DFT results

1. PdPtHfZn [F-43m], in the MgHfPtPd lattice: TM density of electronic states g(E) within roughly 0.2 eV on either side of the Fermi level 0.528 states/eV per atom, mean carrier speed at the Fermi energy 5.708 10⁵ m/s
2. Ba2Y2LiAg3 [I4mm], -1% uniaxial strain along [001]: WC+SOC density of electronic states g(E) within roughly 0.2 eV on either side of the Fermi level 0.919 states/eV per atom
3. ordered Zr0.25Hf0.75C [Pmmm]: AM05 density of electronic states g(E) within roughly 0.2 eV on either side of the Fermi level 0.142 states/eV per atom
4. Pt3Ru [Cmmm]: BEEF-vdW density of electronic states g(E) within roughly 0.2 eV on either side of the Fermi level 1.666 states/eV per atom, mean carrier speed at the Fermi energy 2.899 10⁵ m/s
5. Al2PdSe4 [I-42m]: LDA (VWN) density of electronic states g(E) within roughly 0.2 eV on either side of the Fermi level 0.646 states/eV per atom
6. Co2SrAs2 [I4/mmm]: DFT-HSE06 (remark: doubtful: it relaxed to a cell whose proportions differ from the given one's by over 8%) density of electronic states g(E) within roughly 0.2 eV on either side of the Fermi level 0.312 states/eV per atom, spin polarization around the Fermi energy 7.48 %, highest spin magnetic moment among all atomic sites 1.144 Bohr magnetons
7. Sn4Cu2In [R-3m], -2% (11-20) biaxial strain: HSE12 density of electronic states g(E) within roughly 0.2 eV on either side of the Fermi level 0.310 states/eV per atom, E_strain 4.797 meV per atom, ⟨σ∥⟩ (tension positive) -1.639 GPa
8. 1T-HfTe2, at a pressure of 0.5 GPa: rSCAN density of electronic states g(E) within roughly 0.2 eV on either side of the Fermi level 0.179 states/eV per atom, mean carrier speed at the Fermi energy 3.806 10⁵ m/s
9. NbZrN2 [P4/mmm], applied [110]–[001] shear of +2.25%: optB88-vdW density of electronic states g(E) within roughly 0.2 eV on either side of the Fermi level 0.463 states/eV per atom, mean carrier speed at the Fermi energy 8.044 10⁵ m/s, E_strain 1.620 meV per atom, stress in shear 2.192 GPa
10. PtRu2Y3 [P4/mmm]: r2SCAN+rVV10 density of electronic states g(E) within roughly 0.2 eV on either side of the Fermi level 0.367 states/eV per atom
11. Pt2EuSrGe6 [Amm2]: PBEsol+U density of electronic states g(E) within roughly 0.2 eV on either side of the Fermi level 0.308 states/eV per atom, spin polarization around the Fermi energy 0.05 %, highest spin magnetic moment among all atomic sites 6.721 Bohr magnetons
12. TaZrB4 [Immm]: MS2 density of electronic states g(E) within roughly 0.2 eV on either side of the Fermi level 0.238 states/eV per atom
13. Ti2Se [P63/mmc], in the Hf2Se lattice: WC density of electronic states g(E) within roughly 0.2 eV on either side of the Fermi level 0.836 states/eV per atom
14. RhSc3Y3Si2 [P-62m]: HSE12 density of electronic states g(E) within roughly 0.2 eV on either side of the Fermi level 0.667 states/eV per atom
15. IrRh2Al4 [Cmmm]: DFT-r2SCAN density of electronic states g(E) within roughly 0.2 eV on either side of the Fermi level 0.349 states/eV per atom
16. CoB [P63/mmc]: DFT (LDA) density of electronic states g(E) within roughly 0.2 eV on either side of the Fermi level 0.187 states/eV per atom, mean carrier speed at the Fermi energy 5.535 10⁵ m/s
17. Al2CuW [P4/mmm]: DFT-r2SCAN density of electronic states g(E) within roughly 0.2 eV on either side of the Fermi level 0.616 states/eV per atom, mean carrier speed at the Fermi energy 3.813 10⁵ m/s, polycrystalline shear modulus in the Voigt-Reuss-Hill approximation 76.51 GPa, Young's modulus E in the Hill approximation 200.3 GPa, elastic modulus C11 222.6 GPa, elastic modulus C12 159.9 GPa
18. W2HfSi6 [C222]: DFT-r2SCAN (remark: doubtful: the average over energy may be far from the value at the Fermi level itself, and can even change the other way) density of electronic states g(E) within roughly 0.2 eV on either side of the Fermi level 0.226 states/eV per atom
19. NbCoPtSi2 [I-4m2]: HSE12 (remark: doubtful: the cells may be in different spin or electronic states, so their differences needn't come from the stated change) density of electronic states g(E) within roughly 0.2 eV on either side of the Fermi level 0.156 states/eV per atom
20. Ni3RuLu2 [R-3m], -2.4% (10-10) biaxial strain: TM density of electronic states g(E) within roughly 0.2 eV on either side of the Fermi level 0.941 states/eV per atom
21. TiAl3-type Pt3Ta: DFT-PBEsol density of electronic states g(E) within roughly 0.2 eV on either side of the Fermi level 0.392 states/eV per atom, mean carrier speed at the Fermi energy 5.279 10⁵ m/s, polycrystalline shear modulus in the Voigt-Reuss-Hill approximation 125.6 GPa, Young's modulus E in the Hill approximation 329.9 GPa, elastic modulus C11 405.8 GPa, elastic modulus C12 245.2 GPa
22. Tl4AsBi3 [P-43m]: DFT-HSE06 density of electronic states g(E) within roughly 0.2 eV on either side of the Fermi level 0.146 states/eV per atom
23. Cu2IrMn [I4/mmm]: DFT (LDA) density of electronic states g(E) within roughly 0.2 eV on either side of the Fermi level 0.869 states/eV per atom, mean carrier speed at the Fermi energy 2.913 10⁵ m/s, spin polarization around the Fermi energy 34.36 %, highest spin magnetic moment among all atomic sites 3.199 Bohr magnetons
24. ZnNi2Sc3 [P4/mmm], +2.4% biaxial strain parallel to (100), zero out-of-plane strain: BLYP density of electronic states g(E) within roughly 0.2 eV on either side of the Fermi level 0.769 states/eV per atom, E_strain 12.60 meV per atom, ⟨σ∥⟩ (tension positive) 4.528 GPa